{"compound": "Li2PdPt", "space_group": "R-3m, #166", "method": "r2SCAN meta-GGA", "line resistivity at 8 nm linewidth and 300 K (square cross-section, r2SCAN) [μΩ cm]": 8.1}